Simulation summary

formula  symmetry  theory  remark  formation energy [eV atom⁻¹]
RbCd2BO3F2  R32  SevenNet-l3i5 (machine-learned potential)  -  -1.98
GeZnTe2  R-3m  WC  doubtful: it includes the strain energy of another functional's geometry  -0.12
SnHfN2F2  P-4m2  TPSS  -  -1.63
Ti8CN3  P2/m  PBEsol  -  -1.29
Ir2GaAs  P-6m2  PBE  -  -0.18
Mn2Cd4Se3Te3  Pm  SevenNet-l3i5 (machine-learned potential)  -  -0.44
AlY2N3  R3  SevenNet-l3i5 (machine-learned potential)  -  -1.37
L12 Fe3Ge  -  PET-OMat-S (machine-learned potential)  -  -0.10